{"compound": "LuGaB2O6", "space_group": "R-3, #148", "method": "DFT (PBEsol)", "formation energy from the elements [eV per atom]": -2.7}
{"compound": "MgCdHgS3", "system": "film, in (010) orientation,, about 8 Å thick ({100} on the underlying tetragonal axes)", "method": "WC", "VBM depth below vacuum [eV]": 5.8}
{"compound": "MgRh2Al", "space_group": "Fm-3m, #225", "system": "neutral O interstitial, 32-atom cell, from the pure elements", "method": "DFT-LDA", "remark": "doubtful: it includes the strain energy of another functional's geometry", "energy of formation [eV]": -1.0}
{"compound": "KBiSe2", "space_group": "R3m, #160", "system": "neutral Se-site vacancy (site 2 of 2), 28-atom cell, from the pure elements", "method": "PBEsol+D3", "remark": "doubtful: it includes the strain energy of another functional's geometry", "energy of formation [eV]": 2.5}
{"compound": "ZrTiSe4", "space_group": "P2/m", "method": "BEEF-vdW", "near-Fermi-level density of states (DOS, window half-width ≈ 0.4 eV) [states/eV per atom]": 0.272}
{"compound": "NbIr3", "space_group": "P63/mmc", "system": "(10-10) surface, 9.6 Å film", "method": "rVV10+SOC", "near-Fermi-level density of states (DOS, window half-width ≈ 0.2 eV) [states/eV per atom]": 0.940}
{"compound": "Ta6Al7", "system": "film, in (10-11) orientation,, about 13 Å thick, with Si for the outermost Al", "method": "r2SCAN meta-GGA", "work function φ [eV]": 3.9}
{"compound": "Pt2Co3Cu3", "space_group": "C222, #21", "method": "MACE-MPA-0 (machine-learned potential)", "cell volume per atom [Å³/atom]": 13}
{"compound": "Nb5Se4", "space_group": "I4/m", "system": "Ta substituting for Nb (12-fold site), 1 in 15", "method": "GFN1-xTB (tight binding)", "remark": "doubtful: the average over energy may be far from the value at the Fermi level itself, and can even change the other way", "near-Fermi-level density of states (DOS, window half-width ≈ 0.4 eV) [states/eV per atom]": 1.468}
{"compound": "FeOBr", "space_group": "P2/c, #13", "system": "neutral Br self-interstitial, 24-atom cell", "method": "SOGGA11", "remark": "doubtful: the cell, or its vacuum, may be too small for this result", "total magnetization of the cell [μB]": 0.014}
{"compound": "Y2Sc3AlN6", "space_group": "Pm, #6", "system": "neutral Al antisite on the Y site (site 2 of 2), 24-atom cell, from the pure elements", "method": "HSE06 hybrid DFT", "remark": "doubtful: it includes the strain energy of another functional's geometry", "energy of formation [eV]": 1.7}
{"compound": "Ni3Se4O10Cl2", "space_group": "C2/m, #12", "system": "neutral Se antisite on the Cl site, 38-atom cell", "method": "DFT (PBEsol)", "remark": "not the ground state", "total magnetization of the cell [μB]": 11, "largest local spin magnetic moment μ_spin [μB]": 1.543}